amorphous Ge–Sb–Se (13 at.% Ge, 48 at.% Sb and 39 at.% Se)
functional: r²SCAN with HSE06's shift
remark: a learned potential made the glass; this method failed a lab check: Tauc gap, between like materials
computed optical band gap (Tauc): 0.397 eV

amorphous silicon aluminum oxide (Al/(Si+Al) = 0.27)
functional: HSE06
remark: a learned potential made the glass
computed bandgap with tail states: 6.03 eV

amorphous lanthanum hafnium oxide (Hf/(La+Hf) = 0.11)
functional: r²SCAN+rVV10
remark: a learned potential made the glass
density (d): 6.553 g/cm³
elastic modulus: 81.3 GPa
⟨CN_cation⟩: 6.43
average bond length: 2.421 Å
E_form: -3.68 eV atom⁻¹

amorphous indium germanium tin oxide (Ge/(In+Ge+Sn) = 0.24, Sn/(In+Ge+Sn) = 0.1)
functional: r2SCAN
remark: a learned potential made the glass
ε(0): 14.0